{"compound": "InGaZnO4 (amorphous, quench rate = 3 K/ps)", "system": "O atom (neighbours Ga at 1.96 Å (which has 5 O), Zn at 2.04 Å (4 O), Zn at 2.10 Å (5 O), In at 2.17 Å (6 O); 2.57 Å from the defect) at interstitial H (charge 0; as H on metal; nearest metals Zn at 1.7 Å, Zn at 1.8 Å, Ga at 2.9 Å, Zn at 3.4 Å and Zn at 3.5 Å)", "method": "r²SCAN", "remark": "a learned potential made the glass; this form is never the stable one in HSE06", "net s spin on the atom (in its PAW sphere) [electrons]": 0.002, "net p spin on the atom (in its PAW sphere) [electrons]": 0.056}